Si(110) slab with H atoms on the remaining surface sites, gain peak (mostly the umbrella of CH3 bonded to Si) in the infrared difference spectrum (after less before, reacting groups only, field normal to the surface, 20 cm-1 line width) of the step SiH3CH3(g) → SiH2CH3* + H* (at two bonded surface atoms (bare Si and bare Si)), 1.3 nm² surface cell by r2SCAN+rVV10 (remark: not checked against measurements; the product may have lower forms) → per-cell gain in infrared absorption intensity, given as that of one equally tall line 3.2 km/mol
α-cristobalite SiO2(101) with 4.9 single silanols per nm², gain peak (mostly the torsion of OH bonded to Si) in the infrared difference spectrum (after less before, reacting groups only, field normal to the surface, 20 cm-1 line width) of the step O-SiMe3* + AlMe2(OiPr) → O-AlMe(OiPr)* + SiMe4 (earlier: SiMe3(NMe2) binds at O-H and loses NMe2 as HNMe2), 1.6 nm² cell by r2SCAN+rVV10 (remark: not checked against measurements; the product may have lower forms) → per-cell gain in infrared absorption intensity, given as that of one equally tall line 85 km/mol